Computed values

crystal & space group & case & expt. & theory & result \\
\hline
spinel magnesium orthogermanate & - & - & Mg2GeO4 (spinel, Fd-3m): optical gap = 5.1 eV (film, spectroscopic ellipsometry) & SCAN0 & calculated band gap 6.3 eV \\
ordered CsI$_{2.5}$Cl$_{0.5}$ & R$\bar{3}$m, rhombohedral & - & - & r²SCAN0 & energy of mixing from CsCl3 and CsI3 in the R-3m structure 68.20 meV/atom \\
AlBN$_2$ & Pmc2$_1$, orthorhombic & under 4 GPa & - & M05 & calculated smallest direct gap 7.153 eV \\
Cl$_3$F & Cmc2$_1$, orthorhombic & - & - & PBEsol+D3(BJ) & volume 22 Å³ per atom \\